{"formula": "single Ta adatom on a free-standing pristine 1H-MoTe2 monolayer", "xc": "RPBE on r²SCAN+rVV10 geometries", "remark": "not checked against measurements; the top is a crossing of two electronic states; a trap on the path costs more to leave; assumes that the spin changes freely", "ΔE‡ for passage through the sheet, relative to the landing site [eV]": 0.37}
{"formula": "zinc-blende GaAs", "sg": "F-43m", "case": "Pd on Ga's site, charge -1, no free-carrier scattering, 1e20 defects/cm³, 300 K, relaxation-time approximation", "xc": "HSE06 (partly with r²SCAN force constants) + T-matrix and Boltzmann transport", "remark": "the same calculation in r2SCAN missed its lab check on dopants that give free carriers; the defect's scattering is probably a little low; rough, as its electronic state depends on the k-points; rough, as an atom is too loosely held to be harmonic; the force constants are rough", "frequency at which the cumulative κ_L reaches 50% of its total [THz]": 2.1, "phonon mean-free-path threshold below which 50% of heat conduction occurs [nm]": 77}
{"formula": "atomic hydrogen on the (111) surface of rhodium precovered with 2.5 ethylcyclopentadienyl groups per square nanometer", "case": "1.57 nm² cell", "xc": "rev-vdW-DF2", "remark": "this method missed its lab check on clean surfaces; the clean surface's cell may differ in width", "adsorption energy penalty vs. the clean surface (positive = weaker binding) [eV]": 0.11}
{"formula": "TiN (100), bare", "case": "reaction MoCl5 → MoCl4* + Cl* at a full inhibitor layer of thiophene (bound by thiophene → C4H3S* + ½ H2; 3.9 per nm²), 1.78 nm² cell, gas at 10 Pa", "xc": "transition-state theory on rev-vdW-DF2//r²SCAN+rVV10", "remark": "not checked against measurements; no saddle was found; the product can fall back, so it assumes a further step that takes 1 s; the products lie above the transition state; with estimated vibrations", "log10 of the site-normalised net rate (s⁻¹) at 250 °C, parallel reactions not considered": -7.0, "log10 of the site-normalised net rate (s⁻¹) at 400 °C, parallel reactions not considered": -5.6, "log10 of the site-normalised net rate (s⁻¹) at 550 °C, parallel reactions not considered": -7.0}
{"formula": "amorphous In-Ga oxide (In:Ga = 1:5)", "case": "O atom (bonded to 3 Ga at 1.83 to 2.14 Å), defect-free, quenched sample 2", "xc": "DFT (r2SCAN)", "remark": "such values missed their lab check; a learned potential made the glass", "C_Q(¹⁷O) [MHz]": 4.85, "electric field gradient asymmetry parameter": 0.67}
{"formula": "reaction Al(acac)Cl* → Al(acac)* + Cl* on Al-terminated θ-CuAl2(001)", "case": "acac: acetylacetonate", "xc": "harmonic transition-state theory on rev-vdW-DF2", "remark": "this method missed its lab check on barriers; the surface itself rearranges", "log₁₀ of the forward rate constant k_f (s⁻¹) at 200 °C": 3.7, "log₁₀ of the forward rate constant k_f (s⁻¹) at 300 °C": 5.3, "log₁₀ of the forward rate constant k_f (s⁻¹) at 400 °C": 6.5, "log10 of the reverse rate constant in s⁻¹ at 300 °C, per site at unit coverages": 11.2}
{"formula": "reaction RuCp2* + H* → Ru(Cp)* + CpH* on Ru(0001) precovered with 10.1 H per nm²", "case": "1.59 nm² cell", "xc": "optB88-vdW//rev-vdW-DF2", "remark": "the same calculation in rev-vdW-DF2 missed its lab check on clean surfaces' barriers; the search may have missed a lower arrangement of the layer; the path may rise further; only an estimate, as no saddle converged", "ΔE‡ from the separately adsorbed reactants [eV]": 1.62}
{"formula": "elementary step CH3CH2CH3* + * → CH3CH2CH2* + H* on Mo(110)", "xc": "optB88-vdW//rev-vdW-DF2", "remark": "not checked against measurements", "reaction energy E_rxn, non-interacting separate adsorbates [eV]": -0.61}
{"formula": "gaseous MoMe2", "case": "name: dimethylmolybdenum", "xc": "B2GP-PLYP-D3(BJ)//ωB97X-D3(BJ)", "remark": "not checked against measurements; a ground state's spin is unsure", "adiabatic electron affinity EA_ad [eV]": 0.48, "negative-ion vertical detachment energy [eV]": 1.98}
{"formula": "Sn-doped tetragonal ZrO2 (P42/nmc) with 37.5% of the cation sites substituted", "case": "stress-free, one quasi-random Zr20Sn12O64 cell", "xc": "DFT-PBEsol", "remark": "the same calculation in r2SCAN+rVV10 missed its lab check; functionals disagree widely", "average clamped static dielectric constant": 53.2, "smallest principal static relative permittivity, strain-clamped": 17.5, "intermediate principal static dielectric constant (strain-clamped)": 57.2, "largest principal static relative permittivity ε^S": 84.7}
{"formula": "zincblende InP", "case": "interstitial O atom, neutral, 1e20 defects/cm³", "xc": "PBEsol (partly with r²SCAN force constants) + T-matrix and Boltzmann transport", "remark": "the same calculation in r2SCAN missed its lab check; rough, as an atom is too loosely held to be harmonic", "mean phonon-defect scattering rate τ⁻¹ at 0.5 THz from the force-constant perturbation V_K alone [ns⁻¹]": 0.057, "mean phonon-defect scattering rate τ⁻¹ at 1 THz from the force-constant perturbation V_K alone [ns⁻¹]": 68, "mean phonon-defect scattering rate τ⁻¹ at 1.5 THz from the force-constant perturbation V_K alone [ns⁻¹]": 38, "mean phonon-defect scattering rate τ⁻¹ at 2 THz from the force-constant perturbation V_K alone [ns⁻¹]": 41, "mean phonon-defect scattering rate τ⁻¹ at 3 THz from the force-constant perturbation V_K alone [ns⁻¹]": 3.9}
{"formula": "Hf(MeCp)(NH2) adsorbed on Hf/N-terminated HfN(100)", "xc": "rev-vdW-DF2", "remark": "the program warned about an electronic state", "hafnium–nitrogen bond length in the adsorbate [Å]": 2.18}
{"formula": "bcc Fe", "case": "substitutional Sb impurity", "xc": "DFT-PBEsol", "remark": "the same calculation in RPBE missed its lab check", "defect relaxation volume [Å^3]": 9.0, "rate of change of formation energy with (110) in-plane biaxial tensile strain [meV/%]": -156, "formation energy change per unit tensile strain under [100] uniaxial stress [meV/%]": -38}
{"formula": "the gas-phase reaction Cu(NMe2) → Cu + NMe2", "xc": "a collision-limit estimate on PBE0-D3(BJ)", "remark": "not checked against measurements", "upper limit of log10 k∞ (k∞ in s⁻¹) at 200 °C": -2.0, "upper limit of log10 k∞ (k∞ in s⁻¹) at 300 °C": 1.2, "upper limit of log10 k∞ (k∞ in s⁻¹) at 400 °C": 3.4}
{"formula": "gaseous CF2ClCF2Cl", "case": "name: 1,2-dichlorotetrafluoroethane", "xc": "binary-encounter-Bethe (BEB) theory on Hartree-Fock orbitals with an ωB97M-V threshold", "remark": "not checked against measurements", "total electron-impact ionization cross section Q_ion(15 eV) [Å²]": 0.442, "total electron-impact ionization cross section Q_ion(20 eV) [Å²]": 2.10, "total electron-impact ionization cross section Q_ion(30 eV) [Å²]": 5.65, "total electron-impact ionization cross section Q_ion(50 eV) [Å²]": 9.61, "total electron-impact ionization cross section Q_ion(70 eV) [Å²]": 11.1, "total electron-impact ionization cross section Q_ion(100 eV) [Å²]": 11.6}
{"formula": "gas-phase reaction e + SiCl2(AsH3) → SiCl(AsH3) + Cl⁺ + 2e", "xc": "ωB97M-V//ωB97X-D3(BJ)", "remark": "not checked against measurements", "0 K thermochemical threshold energy [eV]": 17.31}
{"formula": "surface reaction Mo(NH)(CO)(ads) → Mo(CO)(ads) + NH(ads) on Mo/N-terminated β-Mo2N(001)", "xc": "harmonic transition-state theory on RPBE//rev-vdW-DF2", "log₁₀ of the forward rate constant k_f (s⁻¹) at 200 °C": 4.1, "log₁₀ of the forward rate constant k_f (s⁻¹) at 300 °C": 5.8, "log₁₀ of the forward rate constant k_f (s⁻¹) at 400 °C": 7.0, "log10 of the reverse rate constant in s⁻¹ at 300 °C, per site at unit coverages": 9.1}
{"formula": "the reaction Al(CH3)2Cl2* → Al(CH3)2Cl* + Cl* on Al/Ir-terminated IrAl(110)", "xc": "r²SCAN+rVV10//rev-vdW-DF2", "remark": "this method puts whole depositions too far uphill", "reaction energy E_rxn, non-interacting separate adsorbates [eV]": -0.51}
{"formula": "intermediate of the gas-phase ligand exchange Cu(P(CH3)3)(acac) + AlH3 → CuH(P(CH3)3) + AlH2(acac)", "case": "singlet, with both the old and the new bonds; acac: acetylacetonate", "xc": "PBE0-D3(BJ)//ωB97X-D3(BJ)", "remark": "not checked against measurements", "enthalpy minus the summed enthalpies of the isolated reactants, all at 298 K [kJ/mol]": -166.3}
{"formula": "aqueous reaction H3PO4 + Ga(OH)2(NHGa(OH)2(H2O))(H2O) → P(O)(OH)2(OGa(OH)2(H2O)) + Ga(OH)2(NH2)(H2O)", "case": "undissociated molecules at 1 mol/L in pure water, no explicit solvent", "xc": "PBE0-D3(BJ)/SMD//B3LYP-D4", "remark": "checked against only a few measurements", "ΔG at 25 °C [kJ/mol]": -45.5}
{"formula": "α-GaN", "case": "interstitial F atom paired with an interstitial F atom, charge -1, spin 1/2, about Cs symmetry, nucleus: Ga with 4 N at 1.90 to 1.97 Å, 1.9 Å from the atom with the most spin, mean of 2 alike", "xc": "PBEsol on HSE06 geometries", "spin-up minus spin-down electron count in the atom's Voronoi cell [electrons]": -0.005}
{"formula": "Ga2O3 in the amorphous state", "case": "Ga atom (bonded to 4 O at 1.78 to 1.88 Å), defect-free, quenched sample 3", "xc": "r²SCAN with semicore states", "remark": "such values missed their lab check; a learned potential made the glass; the sign means little, as η is near 1", "⁷¹Ga quadrupolar coupling constant C_Q [MHz]": 19.1}
{"formula": "a-HfO2 (6.7 OH/nm²)", "case": "reaction O-[C3H9Si]* + Hf(NMe2)4 → O-Hf(NMe2)3* + [C3H9Si]NMe2 (Hf(NMe2)4 = tetrakis(dimethylamido)hafnium) at a full inhibitor layer of hexamethyldisilazane (bound by SiMe3(NHSiMe3) + H* → SiC3H9* + SiC3H11N; 2.5 per nm²), 1.19 nm² cell", "xc": "optB88-vdW//r²SCAN+rVV10", "remark": "not checked against measurements; one patch of a glass that a learned potential made; other bonds change too", "ΔE, separated reactants → adsorbed products [eV]": -0.54, "reaction energy including product desorption, relative to the separated reactants [eV]": -0.29}
{"formula": "non-crystalline In–Ga–Zn oxide with [In]:[Ga]:[Zn] = 1:3:2", "case": "O atom (bonded to 2 In and 2 Zn; 3.28 Å from the defect) at interstitial H (charge +1; as a hydroxyl; nearest metals Zn at 2.4 Å, Zn at 2.5 Å, In at 2.6 Å, Zn at 2.7 Å and Zn at 3.0 Å)", "xc": "LAK on r²SCAN geometries", "remark": "such values missed their lab check; a learned potential made the glass", "C_Q(¹⁷O) [MHz]": 2.90}